Computed values

Within r²SCAN, Si: silicon with 1 Ge and 1 P added, and 3 Si removed, in charge state −2, structure 29c8d9 is found to have an energy from the start of -0.97 eV.